First-principles data

At the DD-r2SCAN level, Ca on the Hf site in monoclinic hafnium dioxide (total magnetic moment 0 μB for q = 0 and 1 μB for q = -1, metastable configuration at q = -1) (remark: one charge is never the lowest (negative U); from an extrapolated curve; such values missed their lab check) shows a relaxation energy (charge 0, from the geometry of charge -1) of 2.92 eV.

According to HISS, Si on N's site next to a vacancy of N in beta-Si3N4 (space group P63/m) (on the N site with 3 Si neighbours at a mean 1.73 Å and the N site with 3 Si neighbours at a mean 1.74 Å, net spin 1 μB at charge +1 and 0 μB at charge 0, in a metastable form at charge +1) (remark: such values missed their lab check) has a relaxation energy (charge +1, from the geometry of charge 0) of 0.97 eV, a Huang Rhys factor (charge +1, from the geometry of charge 0) of 19, an effective phonon energy (charge +1, along the +1/0 configuration coordinate) of 44 meV, a relaxation energy (charge 0, from the geometry of charge +1) of 1.15 eV, a Huang Rhys factor (charge 0, from the geometry of charge +1) of 19 and an effective phonon energy (charge 0, along the +1/0 configuration coordinate) of 54 meV.

According to DD-r2SCAN, the vacancy-Te pair (v_Si–Te_Si) in elemental silicon (Si) (spin magnetic moments of 1 and 2 μB in charge states +1 and 0, respectively) (remark: the spin is unsure; such values missed their lab check) has a relaxation energy (charge +1, from the geometry of charge 0) of 0.15 eV, a Huang Rhys factor (charge +1, from the geometry of charge 0) of 12, an effective phonon energy (charge +1, along the +1/0 configuration coordinate) of 13 meV, a relaxation energy (charge 0, from the geometry of charge +1) of 0.22 eV, a Huang Rhys factor (charge 0, from the geometry of charge +1) of 16 and an effective phonon energy (charge 0, along the +1/0 configuration coordinate) of 14 meV.